{"compound": "F/Ge(100) at a coverage of 3.1 nm⁻² (substrate initially bare with p(2×2) buckled dimers)", "system": "recoil ejection of GeF from the surface, entire GeF fragment knocked perpendicularly away from the surface, initially held by 3 Ge–Ge bonds with its Ge atom 1.67 Å lower than the highest atom, lateral cell area 1.28 nm², 0 K", "method": "r²SCAN", "mean length of its Ge-Ge bonds to the surface before the kick [Å]": 2.48, "length of the group's internal Ge-F bond before the kick [Å]": 1.77, "total Bader charge of the group before recoil [e]": -0.04}